We ran rev-vdW-DF2//r²SCAN+rVV10 on the reaction O-H* + HfCl4 → O-HfCl3* + HCl at a full inhibitor layer of hexafluoroacetylacetone (enol) (bound by Hhfac + OH* → C5HO2F6* + H2O; 2.5 per nm²) on OH-terminated amorphous HfO2 (6.7 OH nm⁻²) (1.19 nm² periodic slab model) (remark: not checked against measurements; one patch of a glass that a learned potential made; other bonds change too) and found that its reaction energy (from the separated reactants to the separated products) is -0.19 eV.

We ran rev-vdW-DF2//r²SCAN+rVV10 on the reaction Mn(iPr-amd)2 → Mn(iPr-amd)* + iPr-amd* (Mn(iPr-amd)2 = bis(N,N'-diisopropylacetamidinato)manganese) on clean TiN(100) (1.78 nm² periodic slab model) (remark: not checked against measurements) and found that its reaction energy (from the separated reactants to the adsorbed products) is -2.52 eV.

We ran HSE06-D3(BJ)//r²SCAN+rVV10 on the reaction O-H* + NiCp2 → O-Ni(C5H5)* + CpH (NiCp2 = bis(cyclopentadienyl)nickel) on OH-terminated amorphous SiO2 (4.1 OH nm⁻²) (1.45 nm² periodic slab model) (remark: not checked against measurements; one patch of a glass that a learned potential made; the reference surface relaxed to a lower form; the slab has a lower form) and found that its reaction energy (from the separated reactants to the adsorbed products) is -0.43 eV, its reaction energy (from the separated reactants to the separated products) is 0.28 eV, its reaction energy (from the separated reactants to the separated products, with the surface annealed) is 0.05 eV and its desorption energy of the gaseous product is 0.71 eV.